With r2SCAN, we obtain for the Pt_Au defect in NbAu₂ (space group P6/mmm) (doped with 8.33% platinum) a lattice parameter along the a axis of 4.643 Å, a lattice parameter c of 2.747 Å, an average of the 11 shortest interatomic distances from the doping site of 2.845 Å and a relative change in volume per atom of -0.671 %.

Calculations on the Si_As defect in uranium monoarsenide (UAs) (space group Fm3̄m) (substitution level 1/16) with PBEsol yield a lattice parameter along the a axis of 5.684 Å, an average of the 6 shortest interatomic distances from the doping site of 2.821 Å and a relative change in volume per atom of -0.138 %.

With r2SCAN+rVV10, we obtain for Li substituting for Mo in 2H-MoSe2 (space group P63/mmc) (1 in 8) a lattice parameter along the a axis of 3.331 Å, a lattice parameter c of 13.04 Å, an average of the 6 shortest interatomic distances from the doping site of 2.589 Å and a relative change in volume per atom of 1.104 %.

With PBEsol, we obtain for the In_Fe defect in ε-iron monosilicide (substitution level 1/16) a lattice parameter along the a axis of 4.456 Å, an average of the 13 shortest interatomic distances from the doping site of 2.654 Å and a relative change in volume per atom of 3.646 %.

With r2SCAN, we obtain for the Al_Zn defect in NaZnP (space group P6₃/mmc) (substitution level 1/8) a lattice parameter along the a axis of 4.000 Å, a lattice parameter c of 8.760 Å, an average of the 3 shortest interatomic distances from the doping site of 2.323 Å and a relative change in volume per atom of 1.721 %.

Calculations on the S_As defect (site 3 of 3) in Ga₂Al₄P₃As₃ (space group Pm) (substitution level 1/6) with r2SCAN yield a lattice parameter along the a axis of 6.810 Å, a b of 3.938 Å, a lattice parameter c of 9.577 Å, an average of the 4 shortest interatomic distances from the doping site of 2.452 Å and a relative change in volume per atom of -0.839 %.

Calculations on SrNiAs₂ (space group C2/c) with r2SCAN yield a lattice parameter along the a axis of 4.408 Å, a b of 16.34 Å and a lattice parameter c of 4.439 Å.

With r2SCAN, we obtain for α-TeO2 (space group P41212) a lattice parameter along the a axis of 4.844 Å and a lattice parameter c of 7.700 Å. Measurements on TeO2 (P41212) find a = 4.812, c = 7.616 Å (α (paratellurite), Guinier X-ray powder diffraction).

Calculations on the Au_In defect in φ-AgIn₂ (space group I4/mcm) (substitution level 1/16) with r2SCAN (remark: doubtful: the k-mesh, or the interpolation on it, may be too coarse) yield a lattice parameter along the a axis of 6.805 Å and a lattice parameter c of 5.775 Å.

Calculations on Co substituting for Cu in CuAl7 (space group P4/mmm) (1 in 4) with r2SCAN yield a lattice parameter along the a axis of 3.948 Å, a lattice parameter c of 7.758 Å, an average of the 12 shortest interatomic distances from the doping site of 2.693 Å and a relative change in volume per atom of -1.124 %.

Calculations on Sb substituting for Pt (site 1 of 2) in D024 TiPt3 (space group P63/mmc) (1 in 24) with r2SCAN yield a lattice parameter along the a axis of 5.557 Å, a lattice parameter c of 9.144 Å, an average of the 12 shortest interatomic distances from the doping site of 2.835 Å and a relative change in volume per atom of 1.489 %.

With r2SCAN, we obtain for HfPdNiAl (space group P3̄m1) a lattice parameter along the a axis of 4.152 Å and a lattice parameter c of 8.331 Å.

With HSE06, we obtain for the S_O defect in LiNbO3-type zinc metagermanate (space group R3c) (substitution level 1/24) a lattice parameter along the a axis of 5.067 Å, a lattice parameter c of 13.24 Å, an average of the 3 shortest interatomic distances from the doping site of 2.192 Å and a relative change in volume per atom of 3.664 %.

With r2SCAN, we obtain for Y₂Pd₉Te (space group P4/mmm) a lattice parameter along the a axis of 4.082 Å and a lattice parameter c of 12.23 Å.

Calculations on the In_Mg defect (next to 8 Mg and 4 Sc) in Mg₅Sc₄ (space group I4/mmm) (doped with 20% indium) with r2SCAN yield a lattice parameter along the a axis of 9.473 Å, a lattice parameter c of 4.609 Å, an average of the 12 shortest interatomic distances from the doping site of 3.144 Å and a relative change in volume per atom of -2.292 %.

With r2SCAN, we obtain for Li substituting for Ag in Mg3Ag2Ga9 (space group Immm) (25% Li) a lattice parameter along the a axis of 4.262 Å, a b of 9.646 Å, a lattice parameter c of 12.17 Å, an average of the 11 shortest interatomic distances from the doping site of 2.816 Å and a relative change in volume per atom of -0.861 %.